Calculated properties

The (010) surface of TmTaO4 (P2/c) was studied in the study of adsorption in HSE06+D4 (starting from r2SCAN's structures), where its adsorption energy E_ads of OH calculated using HSE06 with the D4 dispersion correction equals 2.12 eV.